First-principles data

At the r2SCAN+rVV10 level, Bi2CuBa in P4/nmm, #129 shows a Bi 6p orbital occupancy per atom of 3.9 and a barycentre of the filled part of the Bi 6p band referenced to the Fermi energy of -2.07 eV.
According to r²SCAN, PtCeSr2O6 in C2/m, #12 has an O 2p orbital occupancy per atom of 4.9 and a centroid of the occupied O 2p PDOS (E_VBM = 0) of -2.86 eV.
According to r2SCAN+rVV10, SrSe2 in Pnma, #62 has a Se 4p orbital occupancy per atom of 4.7 and a centroid of the occupied Se 4p PDOS (E_VBM = 0) of -2.26 eV.
According to r2SCAN+rVV10, Rb2NaInCl6 in Fm-3m has a Rb 4p orbital occupancy per atom of 6.0, a centroid of the occupied Rb 4p PDOS (E_VBM = 0) of -8.61 eV, an In 5s orbital occupancy per atom of 0.8, a centroid of the occupied In 5s PDOS (E_VBM = 0) of -6.19 eV, an In 5p orbital occupancy per atom of 1.4 and a Cl 3p orbital occupancy per atom of 5.6.
According to r2SCAN+rVV10, La4NTeSe2 in Cmcm, #63 has a Te 5s orbital occupancy per atom of 1.6, a barycentre of the filled part of the Te 5s band referenced to the Fermi energy of -11.92 eV, a Te 5p orbital occupancy per atom of 4.5, a barycentre of the filled part of the Te 5p band referenced to the Fermi energy of -3.63 eV, a Se 4p orbital occupancy per atom of 4.4 and a barycentre of the filled part of the Se 4p band referenced to the Fermi energy of -4.28 eV.
At the r²SCAN level, IrCsTeO6 in Imma, #74 shows a Cs 5p orbital occupancy per atom of 6.0, a centroid of the occupied Cs 5p PDOS (E_VBM = 0) of -6.69 eV, an Ir 5d orbital occupancy per atom of 6.3, a centroid of the occupied Ir 5d PDOS (E_VBM = 0) of -4.33 eV, a Te 5s orbital occupancy per atom of 0.7 and a centroid of the occupied Te 5s PDOS (E_VBM = 0) of -10.77 eV.
According to r²SCAN, Na2Cd(SO4)2·2H2O in P2_1/c, #14 has an O 2p orbital occupancy per atom of 5.0 and a centroid of the occupied O 2p PDOS (E_VBM = 0) of -2.97 eV.
According to r²SCAN, Y6P5Br in C2/m has an Y 4d orbital occupancy per atom of 2.0, a barycentre of the filled part of the Y 4d band referenced to the Fermi energy of -3.59 eV, a P 3p orbital occupancy per atom of 4.0, a barycentre of the filled part of the P 3p band referenced to the Fermi energy of -3.18 eV, a Br 4p orbital occupancy per atom of 5.3 and a barycentre of the filled part of the Br 4p band referenced to the Fermi energy of -6.85 eV.
At the r²SCAN level, V2Bi24O41 in P222, #16 shows an O 2p orbital occupancy per atom of 5.0 and a centroid of the occupied O 2p PDOS (E_VBM = 0) of -3.06 eV.
At the r²SCAN level, Ba2HfTiN4 in P4mm shows a Ba 5p orbital occupancy per atom of 5.9, a centroid of the occupied Ba 5p PDOS (E_VBM = 0) of -12.24 eV, a Hf 5d orbital occupancy per atom of 2.2, a centroid of the occupied Hf 5d PDOS (E_VBM = 0) of -2.76 eV, a Ti 3d orbital occupancy per atom of 2.3 and a centroid of the occupied Ti 3d PDOS (E_VBM = 0) of -2.56 eV.
According to r²SCAN, ordered Ba0.8Ca0.2H2 in R-3m, #166 has a Ba 5p orbital occupancy per atom of 6.0, a centroid of the occupied Ba 5p PDOS (E_VBM = 0) of -12.71 eV, a H 1s orbital occupancy per atom of 1.6 and a centroid of the occupied H 1s PDOS (E_VBM = 0) of -2.07 eV.
At the r²SCAN level, PdErGe in Imm2, #44 shows an Er 5d orbital occupancy per atom of 2.0, a barycentre of the filled part of the Er 5d band referenced to the Fermi energy of -2.80 eV, a Pd 4d orbital occupancy per atom of 9.2, a barycentre of the filled part of the Pd 4d band referenced to the Fermi energy of -3.63 eV, a Ge 4s orbital occupancy per atom of 1.3 and a barycentre of the filled part of the Ge 4s band referenced to the Fermi energy of -9.01 eV.
At the r²SCAN level, Zr4RuBi2 in I4/mcm shows a Bi 6p orbital occupancy per atom of 3.7 and a barycentre of the filled part of the Bi 6p band referenced to the Fermi energy of -2.82 eV.
According to r²SCAN, Zr4NbTe4 in I4/m has a Te 5p orbital occupancy per atom of 4.3 and a barycentre of the filled part of the Te 5p band referenced to the Fermi energy of -4.09 eV.
At the r²SCAN level, SnPt3Rh4 in C2/m, #12 shows a Sn 5p orbital occupancy per atom of 2.6 and a barycentre of the filled part of the Sn 5p band referenced to the Fermi energy of -4.65 eV.
At the r²SCAN level, Ga3Ni5Ge2 in Cmcm, #63 shows a Ge 4s orbital occupancy per atom of 1.4, a barycentre of the filled part of the Ge 4s band referenced to the Fermi energy of -9.45 eV, a Ge 4p orbital occupancy per atom of 2.9 and a barycentre of the filled part of the Ge 4p band referenced to the Fermi energy of -4.36 eV.
According to r²SCAN, In4Au3PtSr2 in P-4m2, #115 has an In 5p orbital occupancy per atom of 2.4 and a barycentre of the filled part of the In 5p band referenced to the Fermi energy of -2.87 eV.
At the r²SCAN level, Ba6SrMg5 in Immm shows a Ba 5p orbital occupancy per atom of 6.0 and a barycentre of the filled part of the Ba 5p band referenced to the Fermi energy of -14.36 eV.
At the r²SCAN level, Au6Ge2Bi in C2/m, #12 shows a Bi 6s orbital occupancy per atom of 2.0, a barycentre of the filled part of the Bi 6s band referenced to the Fermi energy of -11.01 eV, a Bi 6p orbital occupancy per atom of 3.1 and a barycentre of the filled part of the Bi 6p band referenced to the Fermi energy of -3.35 eV.
At the r²SCAN level, In4Pt4La in P6_3/mmc, #194 shows a La 5d orbital occupancy per atom of 2.2, a barycentre of the filled part of the La 5d band referenced to the Fermi energy of -2.82 eV, a La 4f orbital occupancy per atom of 0.2, a barycentre of the filled part of the La 4f band referenced to the Fermi energy of -2.47 eV, a Pt 5d orbital occupancy per atom of 9.0 and a barycentre of the filled part of the Pt 5d band referenced to the Fermi energy of -3.29 eV.
At the r²SCAN level, BiBaF7 in P2_1/c, #14 shows a F 2p orbital occupancy per atom of 5.6 and a centroid of the occupied F 2p PDOS (E_VBM = 0) of -1.49 eV.
At the r²SCAN level, NiCu2BS4 in I-4, #82 shows a Cu 3d orbital occupancy per atom of 9.6, a barycentre of the filled part of the Cu 3d band referenced to the Fermi energy of -2.39 eV, a Ni 3d orbital occupancy per atom of 8.5, a barycentre of the filled part of the Ni 3d band referenced to the Fermi energy of -2.61 eV, a B 2p orbital occupancy per atom of 2.3 and a S 3p orbital occupancy per atom of 4.6.
According to r²SCAN, cryolite (AlNa3F6) has an Al 3p orbital occupancy per atom of 0.5, a centroid of the occupied Al 3p PDOS (E_VBM = 0) of -2.59 eV, a F 2p orbital occupancy per atom of 5.7 and a centroid of the occupied F 2p PDOS (E_VBM = 0) of -1.25 eV.
According to r2SCAN+rVV10, Sn3CaTe4 in Cmmm, #65 has a Sn 5s orbital occupancy per atom of 1.9, a centroid of the occupied Sn 5s PDOS (E_VBM = 0) of -6.53 eV, a Sn 5p orbital occupancy per atom of 1.9, a Te 5s orbital occupancy per atom of 1.8, a centroid of the occupied Te 5s PDOS (E_VBM = 0) of -11.69 eV and a Te 5p orbital occupancy per atom of 4.6.